| crystal | symmetry | system | theory | remark | result | measured |
|---|---|---|---|---|---|---|
| monoclinic hafnia | - | complex of Ti on the Hf site and C on the O site, charge-state-specific ground-state geometry | r2SCAN | its two charges lie on unlike sites or axes; not checked against measurements | transition level above valence band (+2/-2) 2.34 eV; pressure coefficient of the transition level's height above the valence band (+2/-2) 11 meV/GPa; pressure coefficient of the transition level's depth below the conduction band (+2/-2) -6 meV/GPa | - |
| wurtzite gallium(III) nitride | - | Sr on the Ga site | DD-RSH-CAM | this method missed its lab check | transition level above valence band (+1/0) 0.72 eV; transition level below conduction band (+1/0) 2.91 eV; transition level above valence band (0/-1) 1.14 eV; transition level below conduction band (0/-1) 2.49 eV | - |
| monoclinic ZrO2 | P21/c | Nb on Zr's site, in its lowest form at each charge | DD-r2SCAN | not checked against measurements | transition level above valence band (0/-1) 4.81 eV; pressure coefficient of the transition level's height above the valence band (0/-1) 27 meV/GPa; pressure coefficient of the transition level's depth below the conduction band (0/-1) -25 meV/GPa | - |
| cubic STO | #221 | W on the Ti site | r2SCAN with HSE06 band edges + a hydrogenic model with r2SCAN's band mass | spin-orbit coupling matters here, and is left out; less sure for a partly filled d or f shell; the host's gap is unsure | transition level above valence band (+2/+1) 3.33 eV; transition level below conduction band (+2/+1) 0.00 eV; transition level above valence band (+1/0) 3.33 eV; transition level below conduction band (+1/0) 0.00 eV | - |
| α-Si3N4 | P31c | As on Si's site, on the 6c site with 4 N neighbours at a mean 1.74 Å | G0W0@r2SCAN + r2SCAN relaxation energies | an unsure finite-size correction; the host's gap may be too narrow; not converged with the cell's size; not checked against measurements | transition level above valence band (-1/-3) 5.58 eV | - |
| diamond cubic silicon | #227 | substitutional Se dopant, total magnetic moment 0 μB for q = +2 and 1 μB for q = +1 | HISS | this method missed its lab check | transition level above valence band (+2/+1) 0.80 eV; transition level below conduction band (+2/+1) 0.62 eV | Si (Fd-3m): defect level below the conduction band = 306.7 meV (for Se, double donor, neutral centre (0/+), isolated, ground state 1s(A1)), defect level below the conduction band = 306.6 meV, or 0.3066 eV (for Se, double donor, first donor level (0/+), optical ionization) |
| MgAl2O4 spinel | Fd-3m | As on Mg's site | G0W0@r2SCAN + r2SCAN relaxation energies | the host's gap may be too narrow; not converged with the cell's size; not checked against measurements | transition level above valence band (+1/0) 5.55 eV; transition level above valence band (0/-1) 6.48 eV | - |
| zinc-blende Si0.5Ge0.5 | - | Si vacancy, chemically ordered alloy, total spin moment of 1 μ_B in the +1 charge state and 0 μ_B in the 0 charge state | HISS | the spin is unsure; this method missed its lab check | transition level above valence band (+1/0) 0.43 eV; transition level below conduction band (+1/0) 0.92 eV | - |
| ZnInGaO4 | R3m | Mg on In's site | DD-RSH-CAM | a charge may not be stable; the host's gap may be too wide; this method missed its lab check | transition level above valence band (0/-1) 1.68 eV; transition level below conduction band (0/-1) 2.79 eV | - |
| α-aluminum oxide | - | complex of the H interstitial and Si on the Al site, charge-state-specific ground-state geometry | r2SCAN | not checked against measurements | transition level above valence band (0/-1) 5.52 eV; pressure coefficient of the transition level's height above the valence band (0/-1) 23 meV/GPa; pressure coefficient of the transition level's depth below the conduction band (0/-1) 27 meV/GPa | - |
| Hf on Mo's site in free-standing monolayer 2H-MoTe2 | - | - | dielectric-dependent range-separated hybrid r2SCAN | such values missed their lab check | transition level above valence band (-1/-2) 1.48 eV; transition level below conduction band (-1/-2) 0.43 eV; transition level relative to the vacuum level (-1/-2) -3.92 eV | - |
| ordered Ga0.125Al0.875N | #8 | P on the Ga site, atomically ordered alloy | HSE06 | the host's gap may be too narrow | transition level above valence band (+2/0) 3.97 eV; transition level below conduction band (+2/0) 1.26 eV | - |
| 3C-SiC | F-43m | Mo on C's site | r2SCAN with HSE06 band edges | less sure for a partly filled d or f shell | transition level above valence band (+2/+1) 1.34 eV; transition level below conduction band (+2/+1) 0.89 eV; transition level above valence band (+1/0) 1.91 eV; transition level below conduction band (+1/0) 0.32 eV | - |
| free-standing InSe monolayer with Se at the In site | - | - | r2SCAN+rVV10 + SOC | such values missed their lab check | transition level above valence band (0/-1) 0.94 eV; transition level below conduction band (0/-1) 1.10 eV; transition level relative to the vacuum level (0/-1) -5.30 eV; transition level above valence band (-1/-2) 2.49 eV; transition level below conduction band (-1/-2) -0.44 eV; transition level relative to the vacuum level (-1/-2) -3.75 eV | - |
| adatom of S on free-standing puckered monolayer GeS | - | - | r2SCAN+rVV10 + SOC | the same atoms are lower as another defect; such values missed their lab check | transition level above valence band (-1/-2) 2.38 eV; transition level below conduction band (-1/-2) -0.42 eV; transition level relative to the vacuum level (-1/-2) -2.96 eV | - |
| an adatom of Pt on free-standing monolayer 1T-HfS2 | - | - | HSE06 | such values missed their lab check | transition level above valence band (+2/+1) -0.04 eV; transition level below conduction band (+2/+1) 2.23 eV; transition level relative to the vacuum level (+2/+1) -7.10 eV; transition level above valence band (+1/0) 0.31 eV; transition level below conduction band (+1/0) 1.87 eV; transition level relative to the vacuum level (+1/0) -6.75 eV | - |
| C adatom on a freestanding 2H-WS2 monolayer | - | - | r2SCAN+rVV10 | the same atoms are lower as another defect; such values missed their lab check | transition level above valence band (+2/+1) -0.66 eV; transition level below conduction band (+2/+1) 2.63 eV; transition level relative to the vacuum level (+2/+1) -6.61 eV; transition level above valence band (+1/0) 0.80 eV; transition level below conduction band (+1/0) 1.17 eV; transition level relative to the vacuum level (+1/0) -5.15 eV | - |
| beta-gallium(III) oxide | - | Bi on the Ga site, charge-state-specific ground-state geometry | HSE06 | not checked against measurements | transition level above valence band (+2/+1) 2.01 eV; pressure coefficient of the transition level's height above the valence band (+2/+1) 19 meV/GPa; pressure coefficient of the transition level's depth below the conduction band (+2/+1) 27 meV/GPa | - |
| zinc-blende aluminium phosphide | #216 | Sb on the P site | r2SCAN with HSE06 band edges | not converged with the cell's size | transition level above valence band (+1/0) 0.33 eV; transition level below conduction band (+1/0) 1.95 eV | - |
| Ru atom inserted into amorphous Hf2Si2O5N2 | - | averaged over the lowest-energy site in each cell | r2SCAN | not checked against measurements; a learned potential made the glass | transition level above valence band (+4/+3) 0.11 eV; transition level above valence band (+3/+2) 0.68 eV; transition level above valence band (+2/+1) 1.36 eV; transition level above valence band (+1/0) 1.76 eV; transition level above valence band (0/-1) 2.37 eV | - |
| In adsorbed on free-standing monolayer 1T-SnS2 | - | - | r2SCAN+rVV10 | such values missed their lab check | transition level above valence band (+2/+1) -0.64 eV; transition level below conduction band (+2/+1) 2.59 eV; transition level relative to the vacuum level (+2/+1) -7.75 eV | - |
| cubic dysprosia | - | Si on the O site | r2SCAN with HSE06 band edges | an unsure finite-size correction; a charge may not be stable; the host's gap may be too narrow; the carriers probably lie mostly on the host's atoms; 4f levels left out | transition level above valence band (+5/+4) 2.10 eV; transition level below conduction band (+5/+4) 3.35 eV | - |
| zinc-blende indium(III) phosphide | #216 | As interstitial | r2SCAN+rVV10 with HSE06 band edges | a lower state may be missing; the guest may have taken a host atom's site | transition level above valence band (+1/0) 0.78 eV; transition level below conduction band (+1/0) 0.63 eV | - |
| substitutional point defect Pd_N in an unsupported h-BN monolayer | - | - | dielectric-dependent range-separated hybrid r2SCAN | such values missed their lab check | transition level above valence band (+1/0) 3.59 eV; transition level relative to the vacuum level (+1/0) -4.25 eV; transition level above valence band (0/-1) 6.35 eV; transition level relative to the vacuum level (0/-1) -1.50 eV | - |